CaPt2Zn3 (P6/mmm, hexagonal); HSE06 (remark: without LO-TO splitting); highest phonon wavenumber at q = 0 (without LO–TO splitting): 244 cm⁻¹
RbPbIrH6 (P3m1, trigonal); r²SCAN (remark: without LO-TO splitting); highest phonon wavenumber at q = 0 (without LO–TO splitting): 2064 cm⁻¹
Cs3RbTe2 (P-4m2), -1.5% biaxial strain in the (001) plane; r²SCAN (remark: without LO-TO splitting); highest phonon wavenumber at q = 0 (without LO–TO splitting): 81 cm⁻¹
Pt2AgCu5 (P4/mmm, tetragonal); EAM (force field) (remark: without LO-TO splitting); highest phonon wavenumber at q = 0 (without LO–TO splitting): 250 cm⁻¹
ordered MoSi0.5Ge1.5 (Amm2, orthorhombic); HSE06 (remark: without LO-TO splitting); highest phonon wavenumber at q = 0 (without LO–TO splitting): 355 cm⁻¹
Ge2Te3 (R-3m, rhombohedral); LDA (remark: without LO-TO splitting); highest phonon wavenumber at q = 0 (without LO–TO splitting): 184 cm⁻¹
rock-salt CdSe, at 2 GPa; vdW-DF3-opt1 (remark: without LO-TO splitting); highest phonon wavenumber at q = 0 (without LO–TO splitting): 110 cm⁻¹ [observed: CdSe (wurtzite, P63mc) at ambient pressure: zone-centre TO phonon 174 cm⁻¹ (E1, Raman)]
La4PtIn3 (Pmm2, orthorhombic); HSE06 (remark: without LO-TO splitting); highest phonon wavenumber at q = 0 (without LO–TO splitting): 148 cm⁻¹
ordered AgZnInTe0.5Se2.5 (P1, triclinic); r²SCAN (remark: without LO-TO splitting); highest phonon wavenumber at q = 0 (without LO–TO splitting): 228 cm⁻¹
ordered Ga0.75Al0.25P0.25As0.75 (Pmm2, orthorhombic); PBEsol (remark: without LO-TO splitting); highest phonon wavenumber at q = 0 (without LO–TO splitting): 414 cm⁻¹
Ba2AuIn3 (Cm, monoclinic), (001) biaxial strain, ε = +3%; CHGNet 0.3.0 (machine-learned potential) (remark: without LO-TO splitting); highest phonon wavenumber at q = 0 (without LO–TO splitting): 69 cm⁻¹
Cu3In (I4/mmm), on the lattice of Cu3Al; HSE12 (remark: without LO-TO splitting); highest phonon wavenumber at q = 0 (without LO–TO splitting): 262 cm⁻¹
ordered Sc0.625Ga0.375N (P4mm, tetragonal); r²SCAN (remark: without LO-TO splitting); highest phonon wavenumber at q = 0 (without LO–TO splitting): 737 cm⁻¹
WHfMoO6 (P312); PET-OMat-S (machine-learned potential) (remark: without LO-TO splitting); highest phonon wavenumber at q = 0 (without LO–TO splitting): 723 cm⁻¹
CaSn2Te3 (Immm, orthorhombic); PBEsol (remark: without LO-TO splitting); highest phonon wavenumber at q = 0 (without LO–TO splitting): 173 cm⁻¹
VRhZn (P4/nmm), -2% biaxial strain in the (001) plane; PET-OMAD-S (machine-learned potential) (remark: without LO-TO splitting); highest phonon wavenumber at q = 0 (without LO–TO splitting): 322 cm⁻¹